{"compound": "MgPb4Se3S2", "space_group": "Immm", "method": "LDA", "remark": "doubtful: it includes the strain energy of another functional's geometry", "E_mix (ref. MgPb4S5 and MgPb4Se5, both Immm) [meV per atom]": 9.106}